Calculated properties

[HSE06@PBE] In2GaS3, sheet: EA = 4.18 eV
[PBE+D3(BJ)] θ-Al2O3, (100) facet, 22.7 Å film: EA = 2.19 eV [measured: Al2O3 (amorphous): electron affinity 3 eV]
[DFT (PBE)] ZrGeO4 in I-4m2, (100) surface, 7.7 Å film: EA = 3.98 eV
[DFT (PBE)] chalcopyrite CuGaSe2, (110) facet, 4.0 Å film: EA = 3.67 eV [measured: CuGaSe2 (I-42d): electron affinity 4 eV]